First-principles data

When a surface W atom (bonded to 10 W, and to O and C of the adsorbate; level with the adsorbate-free surface's top heavy atom; one of 3 alike) beside intact adsorbed Mo(CO)6 on clean W(110) (coverage 0.88 per nm²) is calculated with r²SCAN ΔSCF on r²SCAN+rVV10 geometries (remark: its lab check passed, but had no case like this; at best metastable, as a reacted form is lower), the core-level W 4f7/2 binding energy (from the Fermi level, calibrated to one measured line) is 31.35 eV, the core-level W 4f7/2 binding-energy shift (relative to the substrate's own line) is -0.04 eV, the initial-state part of the W 4f7/2 shift (relative to the substrate's own line) is 0.05 eV and the final-state (screening) part of the W 4f7/2 shift (relative to the substrate's own line) is -0.09 eV.